Computed values

monoclinic Dy2 Mg1 O6 Re1 (space group No. 14), temperature: 300 | Boltzmann equation in PET-OMat, on a structure that the potential relaxed and DFT didn't (remark: without scattering by spins) | c-axis lattice thermal conductivity at 300 K from the Boltzmann transport equation with a machine-learned potential 2.78 W/m·K